Calculated properties

| formula | system | functional | shortest Cl–B distance around Cl (×4) [Å] | k_stretch(Cl–B) for the 4 nearest B atoms [eV/Å²] |
|---|---|---|---|---|
| cubic boron nitride | chlorine substitutional on nitrogen (Cl_N), charge state +2 | r2SCAN meta-GGA | 1.87 | 5.0 |